According to r²SCAN, Ir on Al's site in InAlP2 [P-4m2] (remark: the spin is unsure) has a number of unpaired electrons (q = +2) of 0.0.

At the r²SCAN level, a Li interstitial defect in ordered Hf0.5Zr0.5O2 [Cmmm] (remark: the spin is unsure; a lower state may be missing) shows a number of unpaired electrons (q = +1) of 0.0 and a number of unpaired electrons (q = 0) of 1.

According to r²SCAN, Si on Al's site in MgAl2O4 spinel [Fd-3m] has a number of unpaired electrons (q = +1) of 0.0 and a number of unpaired electrons (q = 0) of 1.

At the r2SCAN+rVV10 level, Sb on Te's site in Mg3CdTe4 [P-43m] (an ordered alloy) (remark: the spin is unsure) shows a number of unpaired electrons (q = +3) of 0.0, a number of unpaired electrons (q = +2) of 1, a number of unpaired electrons (q = 0) of 1, a number of unpaired electrons (q = -1) of 0.0, a local magnetic moment on the Sb atom in charge state +2, within its PAW sphere of 0.27 μB and a local magnetic moment on the Sb atom in charge state 0, within its PAW sphere of 0.26 μB.

According to r²SCAN, Bi on Al's site in Al7BN8 [Cm] (an ordered alloy, on the 4b site with 4 N neighbours at a mean 1.88 Å) has a number of unpaired electrons (q = +2) of 0.0, a number of unpaired electrons (q = +1) of 1, a number of unpaired electrons (q = 0) of 0.0, a number of unpaired electrons (q = -1) of 1, a number of unpaired electrons (q = -2) of 0.0 and a local magnetic moment on the Bi atom in charge state +1, within its PAW sphere of 0.09 μB.

According to r²SCAN, Ba at the Y position in YAG (YAG) [Ia-3d] has a number of unpaired electrons (q = 0) of 1 and a number of unpaired electrons (q = -1) of 0.0.

According to r²SCAN, a Fe interstitial defect in wurtzite beryllium oxide [P6_3mc] (remark: a lower state may be missing) has a number of unpaired electrons (q = +4) of 2, a number of unpaired electrons (q = +1) of 3, a number of unpaired electrons (q = 0) of 2, a number of unpaired electrons (q = -2) of 0.0, a number of unpaired electrons (q = -4) of 0.0 and a local magnetic moment on the Fe atom in charge state +4, within its PAW sphere of 1.72 μB.

At the r²SCAN level, Br on O's site in rhombohedral YOF [R-3m] shows a number of unpaired electrons (q = +1) of 0.0, a number of unpaired electrons (q = 0) of 1 and a number of unpaired electrons (q = -1) of 0.0.

According to r²SCAN, a Pt interstitial defect in fluorite calcium fluoride (remark: the spin is unsure; a lower state may be missing; the guest may have taken a host atom's site) has a number of unpaired electrons (q = +4) of 0.0, a number of unpaired electrons (q = +3) of 1 and a local magnetic moment on the Pt atom in charge state +3, within its PAW sphere of 0.72 μB.

According to r2SCAN+rVV10, Sn on Te's site in rhombohedral Bi2Te3 [R-3m] (on the 6c site with 3 Bi + 2 Te neighbours at a mean 3.36 Å) has a number of unpaired electrons (q = 0) of 0.0, a number of unpaired electrons (q = -1) of 1 and a local magnetic moment on the Sn atom in charge state -1, within its PAW sphere of 0.12 μB.

According to r²SCAN, Li at the Ti position in tetragonal barium titanate (remark: the perfect host is probably unstable at 0 K) has a number of unpaired electrons (q = 0) of 1, a number of unpaired electrons (q = -1) of 0.0 and a number of unpaired electrons (q = -3) of 0.0.

According to r2SCAN+rVV10, interstitial Mn in Al4Sb3As [P-43m] (an ordered alloy) (remark: a lower state may be missing) has a number of unpaired electrons (q = +2) of 5, a number of unpaired electrons (q = +1) of 4, a local magnetic moment on the Mn atom in charge state +2, within its PAW sphere of 4.23 μB and a local magnetic moment on the Mn atom in charge state +1, within its PAW sphere of 3.75 μB.

According to r²SCAN, In at the Mg position in ordered Mg0.5Zn0.5O [Pmc2_1] (ordered phase of the alloy) has a number of unpaired electrons (q = +1) of 0.0 and a number of unpaired electrons (q = 0) of 1.

At the r2SCAN+rVV10 level, Mn at the Sb position in tellurantimony (antimony telluride) shows a number of unpaired electrons (q = -1) of 5 and a local magnetic moment on the Mn atom in charge state -1, within its PAW sphere of 4.34 μB.

According to r2SCAN+rVV10, Rh at the Ga position in ordered Ga0.5Al0.5Sb [P-4m2] (ordered phase of the alloy) (remark: the spin is unsure; a lower state may be missing) has a number of unpaired electrons (q = +1) of 1 and a local magnetic moment on the Rh atom in charge state +1, within its PAW sphere of 0.36 μB.

At the r²SCAN level, Re on Si's site in ZrSiO4 [I41/amd] (remark: the spin is unsure) shows a number of unpaired electrons (q = +3) of 0.0, a number of unpaired electrons (q = +2) of 1, a number of unpaired electrons (q = +1) of 2, a number of unpaired electrons (q = 0) of 3, a number of unpaired electrons (q = -3) of 2 and a number of unpaired electrons (q = -5) of 0.0.